{"formula": "N2H4* → NH2NH* + H* on Ir(111) with 2.5 Me-amd per nm²", "case": "1.61 nm² cell, Me-amd: N,N'-dimethylacetamidinate", "xc": "RPBE//rev-vdW-DF2", "remark": "the clean surface's cell may differ in width", "TS energy shift, covered minus clean surface, gas-referenced [eV]": 0.53}
{"formula": "bond cleavage in N2H4* yielding NH2NH* and H* on the (111) facet of Rh after preadsorption of 1.9 C5H4Et per nm²", "case": "simulation cell of 1.57 nm² in the surface plane", "xc": "RPBE//rev-vdW-DF2", "remark": "the clean surface's cell may differ in width", "TS energy shift, covered minus clean surface, gas-referenced [eV]": 0.24}
{"formula": "reaction Ru(dmpd)2* → Ru(CH3C(CH2)CHC(CH2)CH2)(dmpd)* + H* on Ru(10-15) precovered with 1.2 dmpd per nm²", "case": "1.69 nm² cell, dmpd: 2,4-dimethylpentadienyl", "xc": "rev-vdW-DF2", "remark": "this method missed its lab check on clean surfaces' barriers; it binds differently on the clean surface", "TS energy shift, covered minus clean surface, gas-referenced [eV]": 1.10}
{"formula": "surface reaction Mo((CH3)3CN)2(N(CH3)2)2* -> Mo((CH3)3CN)2(CH3NCH2)(N(CH3)2)* + H* on NH/Mo(321) at 9.0 NH per nm²", "case": "simulation cell of 1.67 nm² in the surface plane", "xc": "r2SCAN+rVV10//rev-vdW-DF2", "remark": "the same calculation in rev-vdW-DF2 missed its lab check on clean surfaces' barriers; the layer rearranges into a higher form than its reference, and a lower one may exist; the search may have missed a lower arrangement of the layer; the clean surface's value is doubtful", "TS energy shift, covered minus clean surface, gas-referenced [eV]": 3.22}